First-principles data

Task: estimate the HSE result for RbCaAs (space group P4/nmm).
Answer: ρ 3.142 g cm⁻³, mean nearest-neighbour distance 3.153 Å, a-axis length 5.158 Å, unit cell dimension c 7.965 Å and mean bond length between the As site and its 4 nearest neighbours 2.971 Å

Q: What does HSE give for Sr₂Zn₃CdO₆ (space group C2)?
A: The ρ is 6.147 g cm⁻³, the mean nearest-neighbour distance is 2.113 Å, the a-axis length is 5.485 Å, the lattice constant b is 10.74 Å, the unit cell dimension c is 5.503 Å and the conventional unit cell angle β is 104.9 °.

Task: estimate the r²SCAN result for Au2CdGeSe2Te2 (space group Fmm2).
Answer: ρ 7.148 g cm⁻³, mean nearest-neighbour distance 2.566 Å, a-axis length 8.690 Å, lattice constant b 8.791 Å, unit cell dimension c 12.07 Å and mean bond length between the Au site and its 4 nearest neighbours 2.660 Å

Q: What does HSE give for Cd₂HgBe₂Te₅ (space group R3m)?
A: The ρ is 6.000 g cm⁻³, the mean nearest-neighbour distance is 2.605 Å, the a-axis length is 4.353 Å, the unit cell dimension c is 54.72 Å and the mean radius of the first coordination shell around the tellurium site is 2.661 Å.

Q: What does HSE06+D3 give for PtSe₂O₈ (space group C2/m)?
A: The ρ is 4.840 g cm⁻³, the mean nearest-neighbour distance is 1.680 Å, the lattice constant b is 7.245 Å, the unit cell dimension c is 4.745 Å, the conventional unit cell angle β is 101.4 ° and the average distance between Se and its 4 nearest neighbours is 1.667 Å.

Task: estimate the r²SCAN result for LaZn₄Ag₂ (space group I4/mmm).
Answer: ρ 8.092 g cm⁻³, mean nearest-neighbour distance 2.666 Å, a-axis length 6.830 Å, unit cell dimension c 5.421 Å and mean bond length between the Zn site and its 9 nearest neighbours 2.824 Å

Task: estimate the r²SCAN result for NbTiB₄ (space group P6/mmm).
Answer: ρ 5.747 g cm⁻³, mean nearest-neighbour distance 1.982 Å, a-axis length 3.064 Å, unit cell dimension c 6.539 Å and mean bond length between the Nb site and its 12 nearest neighbours 2.446 Å

Q: What does r²SCAN give for BeMg4SSe4 (space group R3m)?
A: The ρ is 3.182 g cm⁻³, the mean nearest-neighbour distance is 2.433 Å, the a-axis length is 4.045 Å, the unit cell dimension c is 50.17 Å and the mean bond length between the Mg site and its 4 nearest neighbours is 2.519 Å.

Q: What does r²SCAN give for zirconium germanate (space group Pmn2₁)?
A: The ρ is 5.694 g cm⁻³, the mean nearest-neighbour distance is 1.938 Å, the a-axis length is 3.093 Å, the lattice constant b is 9.326 Å, the unit cell dimension c is 4.608 Å and the mean bond length between the Zr site and its 6 nearest neighbours is 2.082 Å.

Task: estimate the GGA-PBEsol result for CaPb₃Ga₄O₁₀ (space group P1).
Answer: ρ 7.680 g cm⁻³, mean nearest-neighbour distance 2.020 Å, a-axis length 5.585 Å, lattice constant b 5.739 Å, unit cell dimension c 8.393 Å and average distance between Ca and its 7 nearest neighbours 2.436 Å

Q: What does r²SCAN give for molybdenum disilicide (space group Cmcm)?
A: The ρ is 6.214 g cm⁻³, the mean nearest-neighbour distance is 2.578 Å, the a-axis length is 3.212 Å, the lattice constant b is 12.35 Å, the unit cell dimension c is 4.098 Å and the mean bond length between the Mo site and its 10 nearest neighbours is 2.619 Å.
Measurements on MoSi2 (tetragonal, I4/mmm) find a density of 6.24 g/cm³ (theoretical density).

Task: estimate the r²SCAN result for AgGaSe2 (space group Pmn21).
Answer: ρ 5.522 g cm⁻³, mean nearest-neighbour distance 2.421 Å, a-axis length 4.092 Å, lattice constant b 8.386 Å, unit cell dimension c 5.881 Å and closest interatomic contact involving silver 2.604 Å
When AgGaSe2 (chalcopyrite, I-42d) is measured, the density is 5.84 g/cm³ (X-ray).